First-principles data

We ran transition-state theory on r2SCAN+rVV10 (no better than guessing on published processes) on the initial uptake of bis(diethylamino)silane after the inhibitor aniline (100 Pa; a full layer wherever it stays) on clean Mo(110) vs. amorphous SiO2 with 4.1 OH/nm² (precursor at 10 Pa) (remark: this method missed its lab check on sticking probabilities; first steps on ideal surfaces, not a film's selectivity; one patch of a glass that a learned potential made; the reference surface relaxed to a lower form; the slab has a lower form; this approach missed its lab check on selectivity; uptake on Mo(110) may be too high) and found that its log10 of the uptake rate ratio of Mo(110) to SiO2 at 150 °C is -18.6, its log10 of the uptake rate ratio of Mo(110) to SiO2 at 250 °C is -15.2 and its log10 of the uptake rate ratio of Mo(110) to SiO2 at 350 °C is -12.6.